{"formula": "double perovskite Cs₂NaInBr₆", "xc": "HSEsol", "enthalpy of formation [eV per atom]": -1.55}
{"formula": "Rh2NbGa", "sg": "I4/mmm", "xc": "GGA-PBEsol", "enthalpy of formation [eV per atom]": -0.64}
{"formula": "Bi₂S₅", "sg": "P6₃/mmc, hexagonal", "xc": "r2SCAN+rVV10", "enthalpy of formation [eV per atom]": -0.06}
{"formula": "Sc₃O₄", "sg": "P1̄, triclinic", "xc": "r²SCAN", "enthalpy of formation [eV per atom]": -3.59}
{"formula": "TaCO₄", "sg": "I4₁/a, tetragonal", "xc": "r2SCAN+rVV10", "enthalpy of formation [eV per atom]": -2.25}
{"formula": "MnPdAl₂", "sg": "I4/mmm, tetragonal", "xc": "r²SCAN", "enthalpy of formation [eV per atom]": -0.54}
{"formula": "PtSc2ZrO6", "sg": "Cmmm", "xc": "r²SCAN", "enthalpy of formation [eV per atom]": -3.03}
{"formula": "ZnNiSb₂O₅", "sg": "P1, triclinic", "xc": "r2SCAN+U+rVV10", "enthalpy of formation [eV per atom]": -1.43}
{"formula": "Ca₃RuCu₂", "sg": "P2₁/m, monoclinic", "xc": "r²SCAN", "enthalpy of formation [eV per atom]": -0.04}
{"formula": "Er₄Mn₃Ni₁₃B₄", "sg": "Amm2, orthorhombic", "xc": "r²SCAN", "enthalpy of formation [eV per atom]": -0.44}
{"formula": "Os₆PtB₇", "sg": "P6̄m2, hexagonal", "xc": "r²SCAN", "enthalpy of formation [eV per atom]": -0.20}
{"formula": "Sr2MnWO6", "sg": "P21/c", "xc": "HSE", "enthalpy of formation [eV per atom]": -2.61}
{"formula": "CuC", "sg": "R3̄m, rhombohedral", "xc": "r2SCAN+rVV10", "enthalpy of formation [eV per atom]": 0.04}
{"formula": "Cu2Hg2SiSe5", "sg": "P-3m1", "xc": "r2SCAN+rVV10", "enthalpy of formation [eV per atom]": -0.14}
{"formula": "La₂VO₅", "sg": "P2₁/c, monoclinic", "xc": "r2SCAN+U", "enthalpy of formation [eV per atom]": -3.38}
{"formula": "Rh₂WO₇", "sg": "P2₁/c, monoclinic", "xc": "r2SCAN+rVV10", "enthalpy of formation [eV per atom]": -1.46}
{"formula": "PdScTe₃", "sg": "R3̄, rhombohedral", "xc": "r2SCAN+rVV10", "enthalpy of formation [eV per atom]": -0.74}
{"formula": "TlAgSe", "sg": "P4/nmm", "xc": "r²SCAN", "enthalpy of formation [eV per atom]": -0.32, "experiment": "TlAgSe (phase not stated): formation enthalpy -0.257 eV/atom (298 K, EMF)"}
{"formula": "NbGe5", "sg": "P4/mmm", "xc": "r²SCAN", "enthalpy of formation [eV per atom]": 0.19}
{"formula": "KAgF₄", "sg": "Cmcm, orthorhombic", "xc": "HSE", "enthalpy of formation [eV per atom]": -1.75}
{"formula": "Y2TiO5", "sg": "C2/m", "xc": "r²SCAN", "enthalpy of formation [eV per atom]": -3.73}
{"formula": "K₂NaLiNb₄O₈", "sg": "P3̄m1, trigonal", "xc": "r2SCAN+rVV10", "enthalpy of formation [eV per atom]": -2.50}
{"formula": "Ni3As2", "sg": "Imm2", "xc": "r2SCAN+rVV10", "enthalpy of formation [eV per atom]": -0.20}
{"formula": "Cu₉Ge", "sg": "P1̄, triclinic", "xc": "r²SCAN", "enthalpy of formation [eV per atom]": 0.01}